Computed values

## layered hexagonal (held flat) ZnO with La on 4.17% of the cation sites and compensating vacancies on 2.08% of the cation sites, stress-free, one quasi-random Zn45La2O48 cell
DFT-PBEsol results
remark: the same calculation in HSE06 missed its lab check
computed energy band gap (counting any defect levels): 0.97 eV

## rock salt Zn0.67Mg0.33O with Se on 4.17% of the anion sites, zero external stress, random alloy modelled by one Zn₃₂Mg₁₆O₄₆Se₂ SQS
HSE06 on r2SCAN+rVV10 geometries results
remark: this method missed its lab check
computed energy band gap (counting any defect levels): 3.02 eV